Er-doped m-Hf0.5Zr0.5O2 (P21/c), 6.25 cat% Er, with 1.56% compensating O vacancies, clamped to the polar phase's (001) plane at +2% biaxial strain, in its own lowest orientation, one quasi-random Hf15Zr15Er2O63 cell by DFT-r2SCAN (remark: not checked against measurements) -> mean static permittivity (at fixed strain) 18.5, static permittivity normal to the film (at fixed strain, with its long axis in the film's plane and its twofold axis in the film's plane) 20.6, mean optical permittivity 4.61, lowest principal static permittivity (at fixed strain) 16.0, middle principal static permittivity (at fixed strain) 18.8, highest principal static permittivity (at fixed strain) 20.7
rutile TiO2 with 1 Pb for Ti and 2 interstitial H in 8 formula units, lowest arrangement found, stress-free, space group Cm, the ideal rutile cell's axes a ≤ b, single domain at 0 K and fixed strain by DFT (LDA) (remark: the same calculation in r2SCAN+rVV10 missed its lab check; undoped rutile TiO2 comes out much too soft) -> mean static permittivity 46.8, static permittivity along a 41.9, static permittivity along b 51.8, static permittivity along c 46.6
Tm-doped tetragonal (P42/nmc) ZrO2 with Tm on 12.5% of cation sites and compensating vacancies on 3.12% of O sites, stress-free, one quasi-random Zr28Tm4O62 cell by DFT-r2SCAN (remark: the same calculation in r2SCAN+rVV10 missed its lab check) -> mean static permittivity (at fixed strain) 35.0, lowest principal static permittivity (at fixed strain) 24.5, middle principal static permittivity (at fixed strain) 39.8, highest principal static permittivity (at fixed strain) 40.6
monoclinic (P21/c) ZrO2 with Ce on 6.25% of the cation sites, clamped to the polar phase's (111) plane at +1% biaxial strain, in its own lowest orientation, one quasi-random Zr30Ce2O64 cell by DFT-PBEsol (remark: not checked against measurements) -> mean static permittivity (at fixed strain) 23.2, static permittivity normal to the film (at fixed strain, with its long axis at about 55° to the film's normal, its twofold axis at about 55° to the film's normal and the normal within its obtuse angle) 24.4, mean optical permittivity 5.67, lowest principal static permittivity (at fixed strain) 20.6, middle principal static permittivity (at fixed strain) 23.8, highest principal static permittivity (at fixed strain) 25.4
Eu-doped m-HfO2 (P21/c), 12.5 cat% Eu, with 3.12% compensating O vacancies, stress-free, one quasi-random Hf28Eu4O62 cell by DFT (LDA) -> mean static permittivity (at fixed strain) 17.5, lowest principal static permittivity (at fixed strain) 15.0, middle principal static permittivity (at fixed strain) 18.0, highest principal static permittivity (at fixed strain) 19.5
Y,Sc-codoped t-HfO2 (P42/nmc) with 3.12% Y and 3.12% Sc on the cation sublattice and 1.56% of O sites vacant for charge compensation, stress-free, one quasi-random Hf30YScO63 cell by DFT-r2SCAN (remark: the same calculation in r2SCAN+rVV10 missed its lab check; the tetragonal cell is distorted, and is tetragonal only on average) -> mean static permittivity (at fixed strain) 37.1, lowest principal static permittivity (at fixed strain) 19.3, middle principal static permittivity (at fixed strain) 36.9, highest principal static permittivity (at fixed strain) 55.2
polar Pca2₁ phase of Hf0.5Zr0.5O2 with 3.12 cat.% Zn and compensating vacancies on 1.56% of O sites, (001) film at +2% biaxial strain, one quasi-random Zr16Hf15ZnO63 cell by DFT (LDA) (remark: not checked against measurements) -> mean static permittivity (at fixed strain) 24.8, static permittivity normal to the film (at fixed strain) 25.3, mean optical permittivity 5.28, static permittivity along the long axis a (at fixed strain) 21.3, static permittivity along b (at fixed strain) 27.7, static permittivity along the polar axis c (at fixed strain) 25.3
perovskite BaTiO3 supercell of 8 formula units with 1 Ti replaced by Ba and 1 O removed, lowest arrangement found, stress-free, space group Cm, pseudocubic axes a ≤ b ≤ c, single domain at 0 K and fixed strain by DFT-PBEsol (remark: the same calculation in r2SCAN+rVV10 missed its lab check; a very soft mode makes the permittivity uncertain along one axis; the cell is polar, so this may be a frozen ferroelectric's response) -> mean static permittivity 68.2, static permittivity along a 92.1, static permittivity along b 92.1, static permittivity along c 20.6
polar orthorhombic (Pca21) Hf0.5Zr0.5O2 with Ba on 3.12% of the cation sites and compensating vacancies on 1.56% of the O sites, (001) film at +2% biaxial strain, one quasi-random Zr16Hf15BaO63 cell by DFT (LDA) (remark: not checked against measurements) -> mean static permittivity (at fixed strain) 25.4, static permittivity normal to the film (at fixed strain) 25.9, mean optical permittivity 5.30, static permittivity along the long axis a (at fixed strain) 22.2, static permittivity along b (at fixed strain) 28.0, static permittivity along the polar axis c (at fixed strain) 25.9
gadolinium and niobium co-doped HfO2, monoclinic P21/c polymorph, 6.25% and 6.25% of cation sites respectively, stress-free, one quasi-random Hf28Gd2Nb2O64 cell by DFT-r2SCAN -> mean static permittivity (at fixed strain) 18.9, lowest principal static permittivity (at fixed strain) 15.3, middle principal static permittivity (at fixed strain) 19.8, highest principal static permittivity (at fixed strain) 21.6
polar orthorhombic (Pca21) HfO2 with La on 6.25% of the cation sites, Y on 6.25% of the cation sites and compensating vacancies on 3.12% of the O sites, stress-free, one quasi-random Hf28La2Y2O62 cell by DFT (LDA) -> mean static permittivity (at fixed strain) 24.6, static permittivity along the long axis a (at fixed strain) 20.3, static permittivity along b (at fixed strain) 24.1, static permittivity along the polar axis c (at fixed strain) 29.4
Ruddlesden-Popper Ca3Ti2O7, (001) film at 0% biaxial strain, space group Cmc21, the ideal Ruddlesden-Popper cell's axes a ≤ b, single domain at 0 K and fixed strain by DFT (LDA) (remark: the same calculation in r2SCAN+rVV10 missed its lab check; the cell is polar, so this may be a frozen ferroelectric's response) -> mean static permittivity 61.3, static permittivity normal to the film 24.7, static permittivity along a 79.6, static permittivity along b 79.6, static permittivity along c 24.7
tetragonal (P42/nmc) HfO2 with Be on 3.12% of the cation sites and compensating vacancies on 1.56% of the O sites, clamped to the polar phase's (001) plane at -2% biaxial strain, in its own lowest orientation, one quasi-random Hf31BeO63 cell by DFT (LDA) (remark: the same calculation in r2SCAN+rVV10 missed its lab check; the tetragonal cell is distorted, and is tetragonal only on average) -> mean static permittivity (at fixed strain) 31.5, static permittivity normal to the film (at fixed strain, with its fourfold axis in the film's plane) 38.3, lowest principal static permittivity (at fixed strain) 19.1, middle principal static permittivity (at fixed strain) 33.9, highest principal static permittivity (at fixed strain) 41.5
anatase TiO2 with 4 interstitial H and 1 Ti vacancy in 16 formula units, lowest arrangement found, stress-free, space group P-4, the ideal anatase cell's axes a ≤ b, single domain at 0 K and fixed strain by DFT-PBEsol (remark: the same calculation in r2SCAN+rVV10 missed its lab check) -> mean static permittivity 52.3, static permittivity along a 65.6, static permittivity along b 65.6, static permittivity along c 25.8
polar orthorhombic (Pca2_1) ZrO2, Al on 6.25% of cation sites, Si on 3.12% of cation sites, compensating O vacancies on 1.56% of O sites, stress-free, one quasi-random Zr29Al2SiO63 cell by DFT (LDA) (remark: the polar phase is strongly distorted) -> mean static permittivity (at fixed strain) 31.5, static permittivity along the long axis a (at fixed strain) 20.6, static permittivity along b (at fixed strain) 28.6, static permittivity along the polar axis c (at fixed strain) 45.4
Ge-doped anatase TiO2 (4 Ge replacing Ti per 8 f.u.), one quasi-random cell, stress-free, space group P2221, the ideal anatase cell's axes a ≤ b, single domain at 0 K and fixed strain by DFT (LDA) (remark: the same calculation in r2SCAN+rVV10 missed its lab check) -> mean static permittivity 19.1, static permittivity along a 21.6, static permittivity along b 21.6, static permittivity along c 14.2